DFT results

Q: What does TM give for the (10-10) surface of D019 WIr3 (P63/mmc) (19.0 Å film) (remark: doubtful)?
A: The electronic density of states near the Fermi level (within about 0.2 eV) is 0.655 states/eV per atom.

Task: estimate the r2SCAN+SOC result for Zr4RuAlC2 (P-6m2).
Answer: electronic density of states near the Fermi level (within about 0.2 eV) 0.594 states/eV per atom

Q: What does PBEsol give for the (100) surface of Mg3ZnGa4 (Immm) (4.5 Å film) (remark: doubtful)?
A: The electronic density of states near the Fermi level (within about 0.2 eV) is 0.511 states/eV per atom.

Q: What does PBEsol give for CaPdAuAg (I-4m2)?
A: The electronic density of states near the Fermi level (within about 0.2 eV) is 0.258 states/eV per atom, the average electron speed at the Fermi level is 8.624 10⁵ m/s, the VRH shear modulus G is 38.10 GPa, the modulus of elasticity (Hill average) is 101.4 GPa, the elastic constant C11 is 128.3 GPa and the elastic constant C12 is 80.89 GPa.

Task: estimate the r²SCAN result for Rh2Zn (I4/mmm).
Answer: electronic density of states near the Fermi level (within about 0.2 eV) 1.186 states/eV per atom and average electron speed at the Fermi level 3.023 10⁵ m/s

Q: What does HSE06 give for the (110) surface of CoPt2 (I4/mmm) (9.6 Å film)?
A: The electronic density of states near the Fermi level (within about 0.2 eV) is 0.306 states/eV per atom, the spin polarization around the Fermi energy is -13.96 % and the largest on-site spin moment is 2.607 μB.

Task: estimate the PBEsol result for Nb3W2Mo2 (10-11) (R-3m) (3.8 Å film).
Answer: electronic density of states near the Fermi level (within about 0.2 eV) 1.303 states/eV per atom

Q: What does PBEsol+SOC give for rock-salt AmP (001) (11.3 Å film)?
A: The electronic density of states near the Fermi level (within about 0.2 eV) is 1.916 states/eV per atom, the largest on-site spin moment is 5.764 μB and the maximum absolute m_orb over all atomic sites is 1.196 μB.